We ran HISS + transition-state theory with a kT/h prefactor on an N vacancy near the interface of Si3N4 on the polar faces of GaN (6.0 Å into the GaN from interface 2, the N face, (000-1), of GaN against Si3N4, total charge +2, reaction: H in the N vacancy → the vacancy + H on a nearby anion) (remark: one path at one site in one model; the products have a lower arrangement; not checked against measurements) and found that its zero-point-corrected log10 of the reverse reaction rate in s⁻¹ at 125 °C is 1.7 and its zero-point-corrected log10 of the reverse reaction rate in s⁻¹ at 400 °C is 6.5.